First-principles data

| compound | case | method | remark | result |
|---|---|---|---|---|
| Si | interstitial O atom adjacent to an interstitial O atom (O_i–O_i), charge 0, Cs symmetry, local vibrational mode: the 2nd highest of 4, an asymmetric Si-O-Si stretch | r2SCAN | - | share of the mode's kinetic energy (on the other of the defect's two O) 0.74; share of the mode's kinetic energy (on a Si 1.62 Å from the defect's O) 0.15; share of the mode's kinetic energy (on a Si 1.65 Å from the defect's O) 0.08; share of the mode's kinetic energy (on one of the defect's two O) 0.02; angle of the motion from a ⟨111⟩ direction (for the other of the defect's two O) 0 degrees |
| O_i defect in amorphous In-Ga oxide, cation ratio In:Ga = 1:5 | where, in charge state 0, a peroxide bond joins an O lying 1.88 Å from Ga and 2.13 Å from In to an O lying 1.96 and 1.98 Å from two Ga atoms | HSE06 | a learned potential made the glass; not checked against measurements, and a related check on crystals missed; a single hole may be bound too weakly; one site in one model | transition level below conduction band (0/-1) 1.17 eV; transition level below conduction band (-1/-2) 1.41 eV; transition level above valence band (0/-1) 2.02 eV; transition level above valence band (-1/-2) 1.77 eV |
| InP | In vacancy defect (Vac_In), charge 0, spin 1/2, about Cs symmetry, nucleus: In with 3 P at 2.59 to 2.70 Å and 1 In at 3.09 Å, 3.65 Å from the atom with the most spin, mean of 2 alike | HSE06 | a lower, rearranged state exists; the state is in doubt; the isotropic part lacks core polarization | principal ¹¹⁵In hyperfine value (smallest in size) 453 MHz; principal ¹¹⁵In hyperfine value (middle in size) 467 MHz; principal ¹¹⁵In hyperfine value (largest in size) 521 MHz |
| (101)-oriented α-cristobalite SiO2 with a single-silanol surface concentration of 4.9 × 10¹⁴ cm⁻² | N atom (in C6H17N3Sn; bonded to 2 C and Sn; accepting an H bond from O; one of 3 alike) of the adsorbed product of the step O-Sn(NMe2)3* + H → O-Sn(NMe2)2(NMeCH2)* + H2 (earlier: Sn(NMe2)4 binds at O-H and loses NMe2 as HNMe2), areal coverage of 0.61 per square nanometer | r2SCAN+rVV10 | the product may have lower forms | shortest bond length N-C 1.46 Å; longest bond length N-C 1.47 Å; bond length N-Sn 2.04 Å; hydrogen-bond length from H to its acceptor (accepted from O) 1.94 Å; height above the adsorbate-free surface's top heavy atom 1.7 Å |